{"formula": "an isolated pair of neutral He and La atoms", "case": "lowest electronic state found, relative to the separate atoms", "xc": "scalar-relativistic r²SCAN", "remark": "not checked against measurements; r2SCAN's free La atom has a configuration that isn't the lowest in CCSD(T)", "interaction energy ΔE_int at 0.6 Å [eV]": 167.0, "interaction energy ΔE_int at 0.7 Å [eV]": 102.8, "interaction energy ΔE_int at 0.8 Å [eV]": 65.07, "interaction energy ΔE_int at 0.9 Å [eV]": 42.61, "interaction energy ΔE_int at 1 Å [eV]": 28.80, "interaction energy ΔE_int at 1.1 Å [eV]": 19.91}
{"formula": "an isolated pair of neutral B and Lu atoms", "case": "lowest electronic state found, relative to the separate atoms", "xc": "scalar-relativistic LDA", "remark": "not checked against measurements", "interaction energy ΔE_int at 0.45 Å [eV]": 757.8, "interaction energy ΔE_int at 0.5 Å [eV]": 549.4, "interaction energy ΔE_int at 0.6 Å [eV]": 306.5, "interaction energy ΔE_int at 0.7 Å [eV]": 179.2, "interaction energy ΔE_int at 0.8 Å [eV]": 105.8, "interaction energy ΔE_int at 0.9 Å [eV]": 62.20}
{"formula": "an isolated pair of neutral Mg and K atoms", "case": "lowest electronic state found, relative to the separate atoms", "xc": "scalar-relativistic ωB97M-V", "remark": "not checked against measurements", "interaction energy ΔE_int at 0.9 Å [eV]": 101.6, "interaction energy ΔE_int at 1 Å [eV]": 73.22, "interaction energy ΔE_int at 1.1 Å [eV]": 51.95, "interaction energy ΔE_int at 1.2 Å [eV]": 36.51, "interaction energy ΔE_int at 1.3 Å [eV]": 25.73, "interaction energy ΔE_int at 1.4 Å [eV]": 18.39}
{"formula": "single gas-phase pair of neutral Cr and Sn atoms", "case": "most stable electronic state found, E = 0 for the dissociated atoms", "xc": "scalar-relativistic LDA", "remark": "not checked against measurements", "interaction energy ΔE_int at 0.3 Å [eV]": 7730.3, "interaction energy ΔE_int at 0.35 Å [eV]": 5204.9, "interaction energy ΔE_int at 0.4 Å [eV]": 3637.8, "interaction energy ΔE_int at 0.45 Å [eV]": 2630.8, "interaction energy ΔE_int at 0.5 Å [eV]": 1942.7, "interaction energy ΔE_int at 0.6 Å [eV]": 1051.2}
{"formula": "single gas-phase pair of neutral Mo and Pt atoms", "case": "most stable electronic state found, E = 0 for the dissociated atoms", "xc": "scalar-relativistic CCSD(T)", "remark": "not checked against measurements; lacks spin-orbit coupling, which matters here", "interaction energy ΔE_int at 1.8 Å [eV]": 1.173, "interaction energy ΔE_int at 2 Å [eV]": -2.244, "interaction energy ΔE_int at 2.2 Å [eV]": -3.028}
{"formula": "an isolated pair of neutral He and O atoms", "case": "lowest electronic state found, relative to the separate atoms", "xc": "scalar-relativistic Hartree-Fock", "remark": "not checked against measurements", "interaction energy ΔE_int at 1.2 Å [eV]": 3.990, "interaction energy ΔE_int at 1.3 Å [eV]": 2.772, "interaction energy ΔE_int at 1.4 Å [eV]": 1.909, "interaction energy ΔE_int at 1.5 Å [eV]": 1.304, "interaction energy ΔE_int at 1.6 Å [eV]": 0.884, "interaction energy ΔE_int at 1.8 Å [eV]": 0.399}
{"formula": "an isolated pair of neutral Sc and Sb atoms", "case": "lowest electronic state found, relative to the separate atoms", "xc": "scalar-relativistic LDA", "remark": "not checked against measurements", "interaction energy ΔE_int at 0.6 Å [eV]": 1029.3, "interaction energy ΔE_int at 0.7 Å [eV]": 600.7, "interaction energy ΔE_int at 0.8 Å [eV]": 374.2, "interaction energy ΔE_int at 0.9 Å [eV]": 244.9, "interaction energy ΔE_int at 1 Å [eV]": 164.3, "interaction energy ΔE_int at 1.1 Å [eV]": 110.7}
{"formula": "single gas-phase pair of neutral Si and Ru atoms", "case": "most stable electronic state found, E = 0 for the dissociated atoms", "xc": "scalar-relativistic PBE0", "remark": "not checked against measurements", "interaction energy ΔE_int at 0.5 Å [eV]": 1156.8, "interaction energy ΔE_int at 0.6 Å [eV]": 659.3, "interaction energy ΔE_int at 0.7 Å [eV]": 400.5, "interaction energy ΔE_int at 0.8 Å [eV]": 251.2, "interaction energy ΔE_int at 0.9 Å [eV]": 157.8, "interaction energy ΔE_int at 1 Å [eV]": 97.29}
{"formula": "an isolated pair of neutral Mg and Ca atoms", "case": "lowest electronic state found, relative to the separate atoms", "xc": "scalar-relativistic PBE0", "remark": "not checked against measurements", "interaction energy ΔE_int at 0.4 Å [eV]": 1119.5, "interaction energy ΔE_int at 0.45 Å [eV]": 810.6, "interaction energy ΔE_int at 0.5 Å [eV]": 596.1, "interaction energy ΔE_int at 0.6 Å [eV]": 344.1, "interaction energy ΔE_int at 0.7 Å [eV]": 216.4, "interaction energy ΔE_int at 0.8 Å [eV]": 146.4}
{"formula": "an isolated pair of neutral Ar and Re atoms", "case": "lowest electronic state found, relative to the separate atoms", "xc": "scalar-relativistic Hartree-Fock", "remark": "not checked against measurements", "interaction energy ΔE_int at 0.7 Å [eV]": 602.9, "interaction energy ΔE_int at 0.8 Å [eV]": 369.5, "interaction energy ΔE_int at 0.9 Å [eV]": 230.9}
{"formula": "single gas-phase pair of neutral Fe and Hf atoms", "case": "most stable electronic state found, E = 0 for the dissociated atoms", "xc": "scalar-relativistic MP2", "remark": "not checked against measurements; lacks spin-orbit coupling, which matters here; less sure, as one determinant describes the pair poorly; far from CCSD(T), as second order isn't enough", "interaction energy ΔE_int at 1.2 Å [eV]": 32.99, "interaction energy ΔE_int at 1.3 Å [eV]": 14.42, "interaction energy ΔE_int at 1.5 Å [eV]": -3.032, "interaction energy ΔE_int at 1.8 Å [eV]": -4.300}
{"formula": "an isolated pair of neutral Kr and Zr atoms", "case": "lowest electronic state found, relative to the separate atoms", "xc": "scalar-relativistic MP2", "remark": "not checked against measurements", "interaction energy ΔE_int at 0.35 Å [eV]": 6078.6, "interaction energy ΔE_int at 0.4 Å [eV]": 4236.4, "interaction energy ΔE_int at 0.45 Å [eV]": 3087.9, "interaction energy ΔE_int at 0.5 Å [eV]": 2249.8, "interaction energy ΔE_int at 0.6 Å [eV]": 1206.1, "interaction energy ΔE_int at 0.7 Å [eV]": 708.1}
{"formula": "single gas-phase pair of neutral Rb and Ag atoms", "case": "most stable electronic state found, E = 0 for the dissociated atoms", "xc": "scalar-relativistic MP2", "remark": "not checked against measurements", "interaction energy ΔE_int at 0.45 Å [eV]": 3531.3, "interaction energy ΔE_int at 0.5 Å [eV]": 2545.6, "interaction energy ΔE_int at 0.6 Å [eV]": 1439.0, "interaction energy ΔE_int at 0.7 Å [eV]": 869.2, "interaction energy ΔE_int at 0.8 Å [eV]": 531.5, "interaction energy ΔE_int at 0.9 Å [eV]": 323.0}
{"formula": "single gas-phase pair of neutral Kr and Cd atoms", "case": "most stable electronic state found, E = 0 for the dissociated atoms", "xc": "scalar-relativistic r²SCAN", "remark": "not checked against measurements", "interaction energy ΔE_int at 1.3 Å [eV]": 58.99, "interaction energy ΔE_int at 1.4 Å [eV]": 40.49, "interaction energy ΔE_int at 1.5 Å [eV]": 28.07, "interaction energy ΔE_int at 1.6 Å [eV]": 19.61, "interaction energy ΔE_int at 1.8 Å [eV]": 9.819, "interaction energy ΔE_int at 2 Å [eV]": 5.097}
{"formula": "single gas-phase pair of neutral Ar and Ga atoms", "case": "most stable electronic state found, E = 0 for the dissociated atoms", "xc": "scalar-relativistic MP2", "remark": "not checked against measurements", "interaction energy ΔE_int at 2.4 Å [eV]": 0.626, "interaction energy ΔE_int at 2.6 Å [eV]": 0.302, "interaction energy ΔE_int at 2.8 Å [eV]": 0.129, "interaction energy ΔE_int at 3 Å [eV]": 0.040, "interaction energy ΔE_int at 3.25 Å [eV]": -0.009}
{"formula": "an isolated pair of neutral V and Cs atoms", "case": "lowest electronic state found, relative to the separate atoms", "xc": "scalar-relativistic LDA", "remark": "not checked against measurements", "interaction energy ΔE_int at 2.2 Å [eV]": 0.114, "interaction energy ΔE_int at 2.4 Å [eV]": -0.643, "interaction energy ΔE_int at 2.6 Å [eV]": -0.892, "interaction energy ΔE_int at 2.8 Å [eV]": -1.022}
{"formula": "an isolated pair of neutral B and Ag atoms", "case": "lowest electronic state found, relative to the separate atoms", "xc": "scalar-relativistic LDA", "remark": "not checked against measurements", "interaction energy ΔE_int at 0.9 Å [eV]": 55.52, "interaction energy ΔE_int at 1 Å [eV]": 32.46, "interaction energy ΔE_int at 1.1 Å [eV]": 18.87, "interaction energy ΔE_int at 1.2 Å [eV]": 10.57, "interaction energy ΔE_int at 1.3 Å [eV]": 5.338, "interaction energy ΔE_int at 1.4 Å [eV]": 1.993}
{"formula": "single gas-phase pair of neutral Mn and Xe atoms", "case": "most stable electronic state found, E = 0 for the dissociated atoms", "xc": "scalar-relativistic CCSD(T)", "remark": "not checked against measurements", "interaction energy ΔE_int at 0.45 Å [eV]": 2892.1, "interaction energy ΔE_int at 0.5 Å [eV]": 2085.2, "interaction energy ΔE_int at 0.6 Å [eV]": 1127.6, "interaction energy ΔE_int at 0.7 Å [eV]": 662.6, "interaction energy ΔE_int at 0.8 Å [eV]": 415.8, "interaction energy ΔE_int at 0.9 Å [eV]": 269.2}
{"formula": "single gas-phase pair of neutral Kr and In atoms", "case": "most stable electronic state found, E = 0 for the dissociated atoms", "xc": "scalar-relativistic r²SCAN", "remark": "not checked against measurements", "interaction energy ΔE_int at 0.3 Å [eV]": 10506.1, "interaction energy ΔE_int at 0.35 Å [eV]": 7147.2, "interaction energy ΔE_int at 0.4 Å [eV]": 5052.7, "interaction energy ΔE_int at 0.45 Å [eV]": 3558.9, "interaction energy ΔE_int at 0.5 Å [eV]": 2577.1, "interaction energy ΔE_int at 0.6 Å [eV]": 1466.5}
{"formula": "single gas-phase pair of neutral Rh and Os atoms", "case": "most stable electronic state found, E = 0 for the dissociated atoms", "xc": "scalar-relativistic LDA", "remark": "not checked against measurements", "interaction energy ΔE_int at 0.4 Å [eV]": 7694.4, "interaction energy ΔE_int at 0.45 Å [eV]": 5325.5, "interaction energy ΔE_int at 0.5 Å [eV]": 3766.7, "interaction energy ΔE_int at 0.6 Å [eV]": 2032.5, "interaction energy ΔE_int at 0.7 Å [eV]": 1161.5, "interaction energy ΔE_int at 0.8 Å [eV]": 673.0}
{"formula": "single gas-phase pair of neutral S and Mn atoms", "case": "most stable electronic state found, E = 0 for the dissociated atoms", "xc": "scalar-relativistic Hartree-Fock", "remark": "not checked against measurements", "interaction energy ΔE_int at 1.1 Å [eV]": 44.77, "interaction energy ΔE_int at 1.2 Å [eV]": 29.90, "interaction energy ΔE_int at 1.3 Å [eV]": 20.20, "interaction energy ΔE_int at 1.4 Å [eV]": 13.57, "interaction energy ΔE_int at 1.5 Å [eV]": 8.563, "interaction energy ΔE_int at 1.6 Å [eV]": 4.999}
{"formula": "single gas-phase pair of neutral Nb and Ir atoms", "case": "most stable electronic state found, E = 0 for the dissociated atoms", "xc": "scalar-relativistic MP2", "remark": "not checked against measurements", "interaction energy ΔE_int at 0.9 Å [eV]": 383.1, "interaction energy ΔE_int at 1 Å [eV]": 227.5}
{"formula": "an isolated pair of neutral S and Hg atoms", "case": "lowest electronic state found, relative to the separate atoms", "xc": "scalar-relativistic CCSD(T)", "remark": "not checked against measurements; less sure, as one determinant describes the pair poorly", "interaction energy ΔE_int at 0.6 Å [eV]": 1027.0}
{"formula": "single gas-phase pair of neutral Mo and Ta atoms", "case": "most stable electronic state found, E = 0 for the dissociated atoms", "xc": "scalar-relativistic MP2", "remark": "not checked against measurements; lacks spin-orbit coupling, which matters here; less sure, as one determinant describes the pair poorly; far from CCSD(T), as second order isn't enough", "interaction energy ΔE_int at 1.4 Å [eV]": 19.21, "interaction energy ΔE_int at 1.5 Å [eV]": 7.106, "interaction energy ΔE_int at 1.6 Å [eV]": -0.198}